Cl at the coincidence interface of Ir(111) with O-terminated α-quartz SiO2(0001), substituting on the most open Ir site, one solute atom per 0.83 nm², matched at 13:4 surface cells, rotated by 13.9°, SiO2 strained by -0.4% and -0.4%; r2SCAN (remark: not checked against measurements; an idealized interface, with no sites tried inside the SiO2; the partner has distorted; the solute relaxes over 1 Å off that site); energy of the segregated solute minus that of the solute on a substitutional site in bulk Ir -4.38 eV
Al solute at the Σ5(210)[001] STGB in fcc Ir, replacing Ir at the most open boundary site, coverage of one solute atom per 0.83 nm²; r2SCAN (remark: this method missed its lab check); energy of the segregated solute minus that of the solute on a substitutional site in bulk Ir 0.15 eV
Th solute at the Ir(111)∥bcc-Ta(110) CSL interface, substituting on the most open Ir site, one solute atom per 0.77 nm², matched at 6:5 surface cells, rotated by 19.5°, Ta strained by 0.8% and -1.3%; r2SCAN (remark: not checked against measurements; an idealized interface, with no sites tried inside the Ta); energy of the segregated solute minus that of the solute on a substitutional site in bulk Ir 0.54 eV
S at the Ir(111)/α-Al2O3(0001) coincidence interface with Al-terminated α-Al2O3, 1 solute per 0.77 nm², 3:1 surface unit cell match, twist angle 30°, Al2O3 strain -1.1% and -1.1%; RPBE (remark: not checked against measurements; an idealized interface, with no sites tried inside the Al2O3; the cell's two interfaces act on each other across the thin layer); energy change on moving the solute from a substitutional site in bulk Ir to the most stable segregation site -1.42 eV
F at the Ir/TiN coincidence phase boundary with (111) planes facing each other and Ti-terminated TiN, solute on the most compressed Ir site, one per 1.02 nm², 16:13 cell match, 13.9° rotation, TiN strain 0.8% and 0.8%; r2SCAN (remark: not checked against measurements; an idealized interface, with no sites tried inside the TiN); energy of the segregated solute minus that of the solute on a substitutional site in bulk Ir -0.72 eV
Mn at the coincidence interface of Ir(111) with β-Si3N4(0001), substituting on the most compressed Ir site, one solute atom per 1.60 nm², matched at 25:3 surface cells, rotated by 30°, Si3N4 strained by 3.2% and 3.2%; r2SCAN (remark: not checked against measurements; an idealized interface, with no sites tried inside the Si3N4); energy of the segregated solute minus that of the solute on a substitutional site in bulk Ir 0.42 eV
O solute atom at a CSL interface of Ir(111) and Ti(0001), most strongly binding interstitial site, one solute atom every 1.02 nm², supercell of 16:13 surface cells, 13.9° in-plane rotation, 2.7% and 2.7% strain on the Ti side; r2SCAN (remark: not checked against measurements; an idealized interface, with no sites tried inside the Ti; the interface's composition is only metastable; a lower structure may exist; a lower, rearranged form isn't counted); energy of the segregated solute minus that of the solute on a substitutional site in bulk Ir -6.74 eV
thorium at the coherent Ir(111)//Ru(0001) interphase boundary, 1 solute per 0.77 nm², 1:1 surface unit cell match, twist angle 0°, Ru strain 0.5% and 0.5%; PBEsol (remark: not checked against measurements; an idealized interface, with no sites tried inside the Ru); energy change on moving the solute from a substitutional site in bulk Ir to the most stable segregation site -0.03 eV
P at the coincidence interface of Ir(111) with Ta-terminated WC-type TaN(0001), substituting on the most compressed Ir site, one solute atom per 1.02 nm², matched at 16:13 surface cells, rotated by 13.9°, TaN strained by 2.7% and 2.7%; r2SCAN (remark: not checked against measurements; an idealized interface, with no sites tried inside the TaN); energy of the segregated solute minus that of the solute on a substitutional site in bulk Ir -0.40 eV
silicon at the coincidence interface joining Ir(111) to a graphene bilayer, solute coverage of one atom per 0.83 nm², surface unit cells matched 13:16, relative rotation 13.9°, -0.5% and -0.5% strain on graphene; rev-vdW-DF2 (remark: not checked against measurements; an idealized interface, with no sites tried inside the graphene); energy change on moving the solute from a substitutional site in bulk Ir to the most stable segregation site -0.88 eV